Simulation summary

We ran r2SCAN+rVV10 on monoclinic potassium tetrabromozincate [P2₁] and found that its electron effective mass at 8° from the c axis is 0.38 m0, its effective electron mass in the b direction is 0.40 m0 and its CB effective mass me* at 8° from the a* direction is 0.44 m0. We ran r²SCAN on orthorhombic Mg₃Zn₉Ga₂ [Immm] and found that its average Mg Bader charge is 1.58 e, its average Zn Bader charge is -0.43 e and its average Ga Bader charge is -0.41 e. When hexagonal Hf₃Zr₃MnSn₂ [P6̄2m] is calculated with r²SCAN, the net magnetic moment μ is 0.3 μB per atom. We ran r²SCAN on orthorhombic ScZrCu₁₀ [Pmmm] and found that its NN Cu–Cu separation is 2.39 angstrom, its dNN(Sc–Cu) is 2.78 angstrom and its dNN(Zr–Cu) is 2.79 angstrom.